| Formula | Case | Functional | Remark | Et − Ev (+1/0), a-ZrO2 [eV] | Depth of the (+1/0) defect level below the conduction band edge of amorphous ZrO2 [eV] | Et − Ev (+1/0), a-Al2O3 [eV] | Depth of the (+1/0) defect level below the conduction band edge of amorphous Al2O3 [eV] |
|---|---|---|---|---|---|---|---|
| an O vacancy near the interface of amorphous ZrO2 on amorphous Al2O3 | 1.7 Å into the amorphous ZrO2 from interface 2, at a site bonded to 1 Al + 2 Zr | HSE06 hybrid DFT | one site in one model; the glass itself may hold the carrier; includes a wider rearrangement of the stack; the carrier is trapped on other atoms nearby; not converged with the cell's size; this method missed its lab check | 4.89 | 0.18 | 4.50 | 0.94 |